Calculated properties

clean Ge(100)-p(2×2) with buckled dimers, surface Ge atom (bonded to 3 Ge, and to O of the adsorbate; 0.6 Å below the adsorbate-free surface's top heavy atom) beside intact adsorbed iPrOH, surface coverage 0.78 nm⁻² / PBEsol ΔSCF on r2SCAN+rVV10 geometries (remark: a 3p hole stands in for the 3d one) / core-level Ge 3d5/2 binding energy (from the vacuum level of the adsorbate-free surface, calibrated to one measured line) 34.24 eV / core-level Ge 3d5/2 binding-energy shift (relative to the substrate's own line) 0.42 eV
CH3C(C)OH adsorbed on the Ir(111) surface / optB88-vdW//rev-vdW-DF2 (remark: the same calculation in rev-vdW-DF2 missed its lab check) / formation energy (against CH4(g), H2O(g) and H2(g)) 2.17 eV
gaseous RuBr2, name: ruthenium dibromide / binary-encounter-Bethe (BEB) theory on Hartree-Fock orbitals with an ωB97M-V threshold (remark: not checked against measurements; Hartree-Fock's electronic state may differ from DFT's) / total electron-impact ionization cross section at 70 eV 12.4 Å² / total electron-impact ionization cross section at 100 eV 11.8 Å² / total electron-impact ionization cross section at 200 eV 9.09 Å² / total electron-impact ionization cross section at 500 eV 5.25 Å² / total electron-impact ionization cross section at 1000 eV 3.17 Å²
Rh(EtCp)(CO)2/CH3CH(CH3)OH thermal ALD process for Rh on Rh(111), doses: 10 Pa for 2 s then 100 Pa for 10 s, with 5 s purges / a mean-field microkinetic model on RPBE//rev-vdW-DF2 (worse than guessing on published processes) (remark: this model missed its lab check; the model has no sink for the precursor's carbon, so any that stays limits growth; unlimited, CVD-like growth from an endless supply of gas, with solid C favoured; may be a numerical spike) / net Rh growth per cycle (100 °C) 3.7 atoms/nm²
SiO2 on the polar faces of GaN, N atom (bonded to 3 Ga at 1.84 Å; 0.0 Å from the defect's centre; 1.0 Å into the GaN from the interface at the N face (000-1) of GaN) at an N dangling bond (backed by three Ga) (charge -1; 1.0 Å into the GaN from the interface at the N face (000-1) of GaN) in a stack / r2SCAN ΔSCF on HSE06 geometries (remark: atoms' shifts narrowly missed their lab check; one small model of the interface) / core-level N 1s binding-energy shift (relative to the mean line inside the GaN without the defect) -1.91 eV
hydrogenated amorphous silicon carbonitride (a-SiCN:H, 39 at.% H, Si36N22C28H54 cell), reaction Si-H + HBr → Si-Br + H2 of one molecule with one Si-H bond, single typical site, bond length 1.5 Å, target Si coordination: 1 H, 1 N, 2 C, leaving H coordination: 1 Si / r2SCAN on r2SCAN+rVV10 geometries (remark: not checked against measurements; the glass is a bond-switching model) / energy of the molecule beside the bond before it reacts (relative to the free gas and the empty glass) -0.23 eV
interstitial Ni in amorphous CaMgSi2O6, averaged over the lowest-energy site in each cell / PBEsol on r2SCAN geometries (remark: not checked against measurements; a learned potential made the glass; charge or spin leaves the guest in some cells; inside a band) / transition level above valence band (+3/+2) -0.28 eV
layered hexagonal (held flat) AlN with Nd on 16.7% of the cation sites, stress-free, one quasi-random Al40Nd8N48 cell / r2SCAN+rVV10 (remark: not checked against measurements) / energy relative to the wurtzite phase 302.2 meV per formula unit